DFT results

| compound | space group | method | remark | result |
|---|---|---|---|---|
| ordered Sr2Zn0.5Cd0.5Bi2 | No. 8 | HSE06 | - | theoretical band-gap energy 0.40 eV |
| ordered Cd0.5Hg0.5Te0.5Se0.5 | No. 8 | PET-MAD-S 1.6 (machine-learned potential) | without LO-TO splitting | ω_max(Γ) 172 cm-1 |